[r²SCAN+rVV10] KTl2ReCl8 (P2/m): Re–Cl nearest-neighbor distance = 2.30 angstrom, Tl–Cl nearest-neighbor distance = 2.86 angstrom, K–Cl nearest-neighbor distance = 3.17 angstrom
[r²SCAN+rVV10] Sr2RhPdBi2 (Ibam): mean atoms-in-molecules (AIM) charge on Sr = 1.33 e, mean atoms-in-molecules (AIM) charge on Rh = -0.67 e, mean atoms-in-molecules (AIM) charge on Pd = -0.63 e, mean atoms-in-molecules (AIM) charge on Bi = -0.68 e
[r²SCAN+U shifted to the HSE06 gap] Mn3Cr(PO4)6 (R3): refractive index for 589 nm light polarised normal to the c axis = 1.41, refractive index n_c at 589 nm = 1.50
[r²SCAN+rVV10] La4PTe2S (P2/m): elastic stiffness C44 = 56.8 GPa, elastic stiffness C55 = 56.0 GPa, elastic stiffness C66 = 40.8 GPa, elastic stiffness C15 = -24.3 GPa, elastic stiffness C25 = 24.4 GPa, elastic stiffness C35 = 0.1 GPa
[r²SCAN+rVV10] K2PbGeBr6 (R3): occupied Ge 4s band centre relative to the VBM = -6.69 eV, number of electrons in occupied 4p states per Ge atom = 1.6, number of electrons in occupied 4p states per Br atom = 5.5, occupied Br 4p band centre relative to the VBM = -2.56 eV
[r²SCAN shifted to the HSE06 gap] RaLa2F8 (C2/m): long-wavelength index of refraction = 1.56, electronic contribution to the dielectric constant = 2.44, real part of the complex refractive index at 589 nm = 1.57, long-wavelength refractive-index anisotropy = 0.021, optical anisotropy Δn (589 nm) = 0.022, constringence = 92
[DFT (r2SCAN)] Sc3PdAl3Ge2 (P-62m): CIE 1976 lightness = 77, CIELAB a* (+ red, − green) = -2, color parameter b* = 2, C* value in CIELAB color space = 3
[r²SCAN+rVV10] La4SnAs2S (P2/m): intraband plasma frequency = 1.78 eV, root mean square (RMS) electron velocity on the Fermi surface = 4.64 ×10⁵ m/s, ρλ = 74.2 ×10⁻¹⁶ Ω m², lowest Drude plasma frequency = 1.42 eV, largest principal plasma frequency = 2.07 eV, ρλ product along the best axis = 53.9 ×10⁻¹⁶ Ω m²